Calculated properties

Cl6 Cs1 In1 Zn1 in No. 149 | PET-OMat-S (machine-learned potential) | single-crystal elastic constant C44: 5.46 GPa | ν<sub>VRH</sub>: 0.324 | polycrystalline longitudinal elastic wave velocity v<sub>l</sub>: 2.902 km/s | transverse wave speed c<sub>T</sub> in a polycrystalline solid: 1.482 km/s | Debye characteristic temperature from elastic data: 154.0 K
Bi5 S2 Sb1 Te7 in No. 8, nanosheet, 2 layers thick | vdW-DF2 | E<sub>vac</sub> − E<sub>CBM</sub>: 4.8 eV
ScWN3 in P21/m, (010) surface, 3.5 Å film | DFT (PBEsol) | specific surface energy: 1.3 J m-2
Ru1 Se2 in No. 12, nanosheet, 1L | HSE06+D3(BJ) | calculated bandgap: 1.3 eV [experimental value: bulk Ru1 Se2 (Pa-3): band gap 0.9 eV]
As1 Ir1 Te1 in No. 29 | HISS+SOC | calculated lowest direct band-gap energy E<sub>dir</sub>: 2.092 eV
rocksalt CdS, vanadium dopant on a cadmium site, dopant: V, 12.5% | PBEsol+DMFT | largest lasting magnetic moment of any d shell in the paramagnetic regime: 3.028 μB | largest unscreened (instantaneous) d-shell local moment: 3.135 μB
Cd1 Pb2 Sn1 Te4 in No. 160, (11-20) slab, film thickness 11.2 Å | hybrid DFT (HSE06) | E<sub>vac</sub> − E<sub>VBM</sub>: 5.0 eV
O8 Sr1 V3 in No. 12 | HISS | magnetic moment per atom: 0.1 Bohr magnetons per atom
Cl1 Na1 O2 in No. 15 | DFT-LDA | calculated bandgap: 2.4 eV
chalcopyrite ZnGeP2 in I-42d, Mg substituting for Zn, 1 in 8 | DFT (r2SCAN) | length of lattice vector a: 5.482 angstrom | c lattice constant: 10.74 angstrom | average distance from the dopant site to its 4 nearest neighbors: 2.470 angstrom | volumetric strain based on volume per atom: 1.352 %
La4 O1 S1 Se4 in No. 38 | Hartree-Fock | onset energy of strong light absorption (abs. coeff. 10/μm): 8.178 eV | optical reflectivity at a wavelength of 589 nm: 12.81 % | index of refraction n for 589 nm light: 2.115 | k at 589 nm: 0.000 | index of refraction n for 193 nm light: 2.431 | k at 193 nm: 0.000
Cu1 Mn1 Na1 Se2 in No. 8, Br<sub>Se</sub> center (next to 1 Cu and 3 Mn), site fraction 1/12 | DFT (PBEsol) (remark: doubtful: it relaxed to a cell whose proportions differ from the given one's by over 8%) | calculated largest gap near E<sub>F</sub>: 0.394 eV | calculated HOMO-LUMO gap: 0.000 eV
Ba3 Fe2 Mg1 O9 in No. 164, Mn<sub>Fe</sub> center, site fraction 1/6 | DFT (r2SCAN) | length of lattice vector a: 5.588 angstrom | c lattice constant: 6.869 angstrom | average distance from the dopant site to its 6 nearest neighbors: 1.965 angstrom | volumetric strain based on volume per atom: 0.690 %
Ca2 Pd1 Pt1 in No. 225, (110) slab, film thickness 7.3 Å | optB88-vdW (remark: doubtful) | density of states within about 0.2 eV of the Fermi energy: 0.317 states/eV per atom
Ga2 Ti1 in No. 141, (001) slab, film thickness 6.0 Å | DFT (PBEsol) | specific surface energy: 1.5 J m-2
Nb5Ge2Sb in I4/mcm, neutral H interstitial, 32-atom cell, from the pure elements | DFT (PBEsol) (remark: doubtful: it relaxed to a cell whose proportions differ from the given one's by over 8%) | formation energy E<sub>f</sub>: -0.6 eV
Cd1 Mg1 Se3 Zn1 in No. 156, neutral V<sub>Mg</sub> center (site 2 of 2), 48-atom supercell | GAM | calculated largest gap near E<sub>F</sub>: 1.269 eV | calculated HOMO-LUMO gap: 0.000 eV
vacancy-ordered double perovskite Cs<sub>2</sub>TeBr<sub>6</sub>, Se<sub>Br</sub> center, site fraction 1/24 | DFT (PBEsol) | total spin magnetic moment of the cell: 1 μB | maximum spin magnetic moment on a single atom: 0.294 μB
Sr3As2 in P-3m1 | DFT (r2SCAN) (remark: doubtful: it relaxed to a cell whose proportions differ from the given one's by over 8%) | lowest optical phonon frequency at Γ (imaginary shown as negative): 85.72 cm⁻¹
Bi3 S1 Te2 in No. 164, Pb<sub>Bi</sub> center (next to 6 Te), site fraction 1/18 | DFT-LDA | calculated HOMO-LUMO gap: 0.000 eV
monoclinic indium germanate, Er substituting for In, on 1 of 6 sublattice sites | mTASK | total spin magnetic moment of the cell: 3 μB | maximum spin magnetic moment on a single atom: 2.879 μB
Li2 S4 Si1 Zn1 in No. 82, (100) slab, film thickness 5.5 Å | HISS | calculated bandgap: 4.3 eV [experimental value: bulk Li2 S4 Si1 Zn1 (orthorhombic): band gap 3.9 eV]
TaV3Co2 in Fmm2 | SOGGA11 | heat of formation: -0.1 eV per atom
Pt2 Sc1 Zn3 in No. 191, Ta<sub>Sc</sub> center, site fraction 1/6 | DFT (PBEsol) | energy of substitution: 1.9 eV